Computed values

- iron pyrite (FeS$_{2}$), point defect Ir$_{Fe}$, substituted fraction x = 1/8: MACE-MPA-0 (machine-learned potential) substitutional energy 0.48 eV
- Ti$_{2}$NbMoAl$_{12}$ in No. 47, point defect Ge$_{Al}$ (site 5 of 6), substituted fraction x = 1/24: PET-OMat-S (machine-learned potential) substitutional energy 0.14 eV
- ordered AlP$_{0.5}$As$_{0.5}$ in No. 8, point defect Cd$_{Al}$ (next to 1 As and 3 P), biaxially strained by -3.6% in the (11-20) plane ({110} in cubic notation), substituted fraction 1/18: DFT (LDA) (remark: doubtful: it includes the strain energy of another functional's geometry) substitutional energy 1.98 eV
- lanthanum orthoantimonate (LaSbO$_{4}$) in No. 60, point defect Ta$_{Sb}$, substituted fraction x = 1/8: DFT (PBE) (remark: doubtful: it includes the strain energy of another functional's geometry) substitutional energy -6.37 eV
- ScAl$_{2}$N$_{3}$ in No. 186, point defect Fe$_{Sc}$, substituted fraction x = 1/6: DFT (PBEsol) substitutional energy 3.75 eV
- 4H-silicon carbide, point defect In$_{Si}$ (site 2 of 2), substituted fraction x = 1/16: r2SCAN+D4 substitutional energy 4.54 eV
- SnSiC2 in P3m1, Al substituting for Sn (site 1 of 3), 1 in 9: DFT (LDA) (remark: doubtful: it includes the strain energy of another functional's geometry) substitutional energy -1.42 eV
- L12 MnPt3 in Pm-3m, Cr substituting for Mn, 1 in 8: MACE-MPA-0 (machine-learned potential) substitutional energy 0.64 eV
- HgCd2S2Se in P3m1, Cu substituting for Cd (next to 1 S and 3 Se), 1 in 8: SevenNet-l3i5 (machine-learned potential) substitutional energy 1.11 eV
- ordered Ge$_{0.25}$Si$_{0.75}$O$_{2}$ in No. 10, point defect Al$_{Si}$ (site 1 of 2), substituted fraction x = 1/12: PBE+D3 (remark: doubtful: it includes the strain energy of another functional's geometry) substitutional energy 0.68 eV
- ScCu$_{2}$GaO$_{4}$ in No. 164, point defect Zn$_{Ga}$, substituted fraction x = 1/4: RPBE (remark: doubtful: it includes the strain energy of another functional's geometry) substitutional energy 1.15 eV
- HfZr3N4 in Pm-3m, C substituting for N (next to 6 Zr), 1 in 16: DFT (PBEsol) substitutional energy 1.74 eV
- Zr5Al2C3 in C2/m, N substituting for C (site 1 of 2), 1 in 9: RPBE (remark: doubtful: it includes the strain energy of another functional's geometry) substitutional energy -1.89 eV
- ordered Ge$_{0.125}$Si$_{0.875}$ in No. 38, point defect Bi$_{Ge}$, substituted fraction x = 1/4: DFT (PBEsol) (remark: doubtful) substitutional energy 1.42 eV
- TlCl in Cmcm, Te substituting for Cl, 1 in 12: DFT (LDA) (remark: doubtful: it includes the strain energy of another functional's geometry) substitutional energy 2.92 eV
- ordered PbS$_{0.5}$Se$_{0.5}$ in No. 166, point defect Al$_{Pb}$, substituted fraction x = 1/14: DFT (PBEsol) (remark: doubtful) substitutional energy -0.45 eV